* carbon on oxygen's site with extra fluorine near the interface of amorphous SiO2 on amorphous InGaZnO4, model 2, 3.7 Å into the amorphous InGaZnO4 from interface 1: HSE06 hybrid DFT (remark: one site in one model; shallow levels aren't counted; includes a wider rearrangement of the stack) charge state stable throughout the band gap of amorphous InGaZnO4 5 e